NiPt4V5 in P4/mmm | r2SCAN meta-GGA | enthalpy of formation -0.51 eV per atom
CaCo4La in F-43m, Ta incorporated on the Ca sublattice (Ta_Ca), 1 in 4 | DFT (PBEsol) | D(E) averaged from about 0.4 eV below to about 0.4 eV above EF 1.354 states/eV per atom | DOS spin polarization near EF -37.65 % | total spin magnetic moment of the cell 8.059 μ_B | largest local spin magnetic moment μ_spin 0.756 μ_B
MgPtPd2 in P4/mmm, Cu substituting for Pd, 1 in 16 | DFT (PBEsol) | D(E) averaged from about 0.4 eV below to about 0.4 eV above EF 0.802 states/eV per atom
TaPt in P4/nmm, (110) surface, 11.8 Å film | r²SCAN+D3(BJ) | D(E) averaged from about 0.2 eV below to about 0.2 eV above EF 0.585 states/eV per atom
AgAl2CuS4 in I-42m, Co incorporated on the Al sublattice (Co_Al), 1 in 8 | DFT (PBEsol) (remark: doubtful: the moment doesn't fit the electron count, so bands are partly filled on this k-mesh) | total spin magnetic moment of the cell 3.111 μ_B | largest local spin magnetic moment μ_spin 2.037 μ_B
Cu2Sn in P4/nmm, Ga substituting for Sn, 1 in 8 | r2SCAN meta-GGA | substitutional energy 0.10 eV
MgN6Ti5 in C2/m, (010) face, 8.9 Å film | r2SCAN meta-GGA | work function 3.21 eV
PtSe8Sn2Ti in P3m1, In incorporated on the Sn sublattice (In_Sn) (site 1 of 2), 1 in 6 | HSE06 hybrid DFT (remark: doubtful) | total spin magnetic moment of the cell 0.500 μ_B | largest local spin magnetic moment μ_spin 0.070 μ_B
AgY5 in P4/mmm, (101) face, 13.6 Å film | HSE06 hybrid DFT | work function 3.00 eV
CSiV3 in Pnma, (001) face, 11.1 Å film | vdW-DF3-opt2 (remark: doubtful: it includes the strain energy of another functional's geometry) | surface energy σ 3.01 J m-2
Sc3ZrCo8 in R3m | r2SCAN meta-GGA (remark: doubtful: the cells may be in different spin or electronic states, so their differences needn't come from the stated change) | D(E) averaged from about 0.4 eV below to about 0.4 eV above EF 1.246 states/eV per atom
BCCoLa in P4/nmm, (001) face, 7.7 Å film | HSE06 hybrid DFT (remark: doubtful: it includes the strain energy of another functional's geometry) | surface energy σ 0.42 J m-2
Ta4W5 in I4/mmm, (101) surface, 12.1 Å film | EAM (force field) | surface energy σ 2.69 J m-2
Ba3GeO in Pnma, (001) face, 11.2 Å film | HSE06 hybrid DFT | average distance from each atom to its closest neighbor 2.790 Å | slab thickness d between the centres of the outermost atoms 10.31 Å | minimum interatomic distance 2.499 Å
GaRuY in P-6m2 | r2SCAN meta-GGA | a 4.330 Å | unit-cell parameter c 3.602 Å
Ge3O12SiZn4 in P-1 | DFT (PBEsol) | B0 227 GPa
PSr2 in R-3m, (11-20) face, 4.5 Å film | HISS (remark: doubtful: it includes the strain energy of another functional's geometry) | surface energy σ 0.57 J m-2
Pt2Si3 in P63/mmc, Cd incorporated on the Pt sublattice (Cd_Pt), 1 in 12 | DFT (PBEsol) | substitutional energy 3.13 eV
Al2Mg3Pt3 in P63/mcm | r²SCAN+rVV10 | D(E) averaged from about 0.4 eV below to about 0.4 eV above EF 0.346 states/eV per atom
Pb3S2Se in Cm, neutral Pb vacancy defect (Vac_Pb) (site 4 of 6), 36-atom cell | r2SCAN meta-GGA | avg. 1NN radial relaxation around the defect (+ outward, − inward) 0.098 Å | largest displacement of a host atom 0.609 Å
CaPdSeO6 in P312, (11-20) surface, 10.0 Å film | HISS | calculated direct band gap 2.802 eV
CoFeNi10Pd4 in C2/m | EAM (force field) | B0 159 GPa
PbGeO4 in Pnc2 | MACE-MPA-0 (machine-learned potential) | B0 107 GPa
TeZn in P-3m1, neutral H at an interstitial site (H_i), 36-atom cell, Zn-rich | HSE06+D3(BJ) (remark: doubtful: it includes the strain energy of another functional's geometry) | formation enthalpy 2.19 eV
Cd3Hg3Mg2Se2Te6 in P1 | DFT (PBEsol) (remark: doubtful: it relaxed to a cell whose proportions differ from the given one's by over 8%) | ΔE_mix vs. Cm MgCd3SeTe3 and Cm MgHg3SeTe3 2.246 meV/atom
Sc4As3Se in Cmmm, neutral Se vacancy, 32-atom cell | r2SCAN meta-GGA | D(E) averaged from about 0.4 eV below to about 0.4 eV above EF 0.296 states/eV per atom
BaBrClH in Pm | DFT (PBEsol) (remark: doubtful) | electron band mass 0.58 m_0
Ba3ClInSe4 in I4/mcm, neutral Cl vacancy defect (Vac_Cl), 36-atom cell | N12 (remark: doubtful: the result may owe much to the strain of another method's geometry) | calculated largest energy gap near the Fermi level 1.976 eV | calculated energy gap between occupied and unoccupied states 0.000 eV
SbSn3Y2 in I41/amd, neutral Y vacancy defect (Vac_Y), 24-atom cell | HSE12s | D(E) averaged from about 0.4 eV below to about 0.4 eV above EF 0.415 states/eV per atom
IrLa2Pd in Amm2 | PET-MAD-S 1.6 (machine-learned potential) | mean atomic volume 24.1 A^3/atom
AgS2Ta in P63/mmc, neutral Ta vacancy defect (Vac_Ta), 32-atom cell, from the pure elements | r²SCAN+rVV10 | formation enthalpy 4.76 eV
At2Pb in R-3m, ultrathin sheet, 1 layer | LDA (VWN) | calculated E_gap 1.89 eV